{"compound": "Zn3Hg3Se4Te2", "space_group": "Cm", "method": "HSE06", "shortest bond length from Te to its first coordination sphere [Å]": 2.626, "d_max from Te to its first coordination shell [Å]": 2.791}
{"compound": "Pt2Ge2TeSe", "space_group": "P2_1", "method": "HSE06", "shortest bond length from Te to its first coordination sphere [Å]": 2.611, "d_max from Te to its first coordination shell [Å]": 2.639}
{"compound": "Pt2HfSe4Te2", "space_group": "Cm", "method": "r2SCAN+D3(BJ)", "shortest bond length from Te to its first coordination sphere [Å]": 2.625, "d_max from Te to its first coordination shell [Å]": 2.912}
{"compound": "V2MoTe6", "space_group": "C2/m", "method": "r2SCAN+D3(BJ)", "shortest bond length from Te to its first coordination sphere [Å]": 2.542, "d_max from Te to its first coordination shell [Å]": 2.826}
{"compound": "Hg4SSe2Te", "space_group": "R3m", "system": "-0.75% biaxial strain in the (10-10) plane", "method": "r2SCAN", "remark": "doubtful: the k-mesh, or the interpolation on it, may be too coarse", "shortest bond length from Te to its first coordination sphere [Å]": 2.777}
{"compound": "TiW2S5Te", "space_group": "Cm", "method": "HSE06+D3", "shortest bond length from Te to its first coordination sphere [Å]": 2.713, "d_max from Te to its first coordination shell [Å]": 2.786}
{"compound": "InGaAlTe3", "space_group": "Cm", "method": "HSE06+D3", "shortest bond length from Te to its first coordination sphere [Å]": 2.634, "d_max from Te to its first coordination shell [Å]": 2.845}
{"compound": "Ge2BiSc3Te8", "space_group": "Pm", "method": "r2SCAN+rVV10", "shortest bond length from Te to its first coordination sphere [Å]": 2.795, "d_max from Te to its first coordination shell [Å]": 3.362}